compound  space group  case  functional  remark  result
CdMgO₂  No. 122  -  HSE06 hybrid DFT  doubtful: it includes the strain energy of another functional's geometry  formation energy -1.9 eV per atom
Mn₄RuTa  No. 216  under biaxial strain of -2% in the (111) plane  r2SCAN meta-GGA  without LO-TO splitting  highest zone-center phonon frequency 310 cm⁻¹